Crystal & Symmetry & Theory & ρλ figure of merit [10⁻¹⁶ Ω m²] & ρ$_{0λ}$ along the optimal transport axis [10⁻¹⁶ Ω m²] & ρ$_{0λ}$ along the worst transport axis [10⁻¹⁶ Ω m²] & Transport spin polarization (negative if minority spins dominate) [%] \\
\hline
La$_{3}$Ge$_{5}$ & P-62m & DFT-r2SCAN & 28.0 & 20.4 & 34.5 & 0.00 \\